[B3LYP] wulfenite (PbMoO₄), (001) slab, slab thickness = 9.0 Å: ionization energy = 7.93 eV
[HSE06] rock-salt RbBr(001) surface (Fm3̄m, No. 225), slab thickness = 6.8 Å: ionization energy = 6.60 eV
[PBEsol] wurtzite CdTe(101̄0) surface, slab thickness = 15.8 Å: ionization energy = 5.25 eV; vs experimental value: CdTe (phase not stated): ionisation energy 5.78 eV (p-type, quoted as hole affinity)
[PBEsol] Al3 Ga5 S2 Se2 Te4, atomically thin sheet (remark: doubtful): ionization energy = 5.71 eV
[r2SCAN] rhombohedral BiAlO₃(112̄0) surface, slab thickness = 5.4 Å: ionization energy = 4.71 eV
[HSE06@PBE] Ge1 N2 O1 Si1(010) surface (Cc, No. 9), slab thickness = 11.4 Å: ionization energy = 7.52 eV
[LDA] Cd2Zn3S3Se2 (R3m), (11-20) surface, 7.9 Å film: ionization energy = 6.15 eV
[r2SCAN] skippenite (Bi₂Se₂Te), atomically thin sheet, 1 layer thick: ionization energy = 6.18 eV
[PBEsol] Cd1 Ge1 N2, (112̄0)-oriented film, around 8 Å in thickness, indices relative to the ordered structure's axes: ionization energy = 5.04 eV
[r2SCAN] GaSb-I(110) surface, slab thickness = 13.0 Å: ionization energy = 4.68 eV; vs experimental value: ionisation energy 4.76 eV (single crystal, (110) face, photoelectric threshold)
[PBEsol] rubidium lithium sulfide RbLiS (P4/nmm, No. 129), (100) slab, slab thickness = 6.5 Å: ionization energy = 3.96 eV
[PBEsol] In5As4Sb (R3m), (11-20) surface, 4.4 Å film: ionization energy = 5.05 eV